Simulation summary

amorphous-phase InGaZnO4, In atom (neighbours O at 2.05, 2.08, 2.09, 2.11 and 2.30 Å; nearest metal Zn at 3.06 Å; 4.64 Å from the defect) at an O vacancy (charge +1; the missing O was bonded to 2 In, 1 Ga and 1 Zn; nearest metals In at 1.8 Å, In at 2.1 Å, Ga at 2.1 Å, Zn at 2.7 Å and In at 3.1 Å)
functional: DFT-r2SCAN
remark: a learned potential made the glass
s-orbital spin population in the atom's PAW sphere: 0.006 electrons
p-projected spin density integrated over the atomic PAW sphere: 0.005 electrons
n_d↑ − n_d↓ in the atom's PAW sphere: 0.002 electrons